DFT results

- clean a-InGaZnO$_4$ slab, surface Ga atom (bonded to H and 3 O; 1.9 Å below the adsorbate-free surface's top heavy atom) beside reacted SiH3(NMe2) (split into C2H8NSi (on O and Zn) and H (on Ga)), adsorbed at an areal density of 0.86/nm²: PBEsol ΔSCF on r²SCAN+rVV10 geometries (remark: its lab check passed, but had no case like this; one small patch, and a learned potential made the glass; its calibration, in a metal, may not carry over; other products may be lower) core-level Ga 2p3/2 binding energy (from the vacuum level of the adsorbate-free surface, calibrated to one measured line) 1122.74 eV